First-principles data

Within hybrid DFT (HSE06), IrCs2O2F4 (C2/m, monoclinic) is found to have a maximum magnitude of the atomic-sphere moment μ(Ir) of 0.31 μ_B and a maximum magnitude of the atomic-sphere moment μ(O) of 0.22 μ_B.
LiAc2CoO6 (I4/mmm) was studied in hybrid DFT (HSE06), where its maximum magnitude of the atomic-sphere moment μ(Co) equals 1.79 μ_B.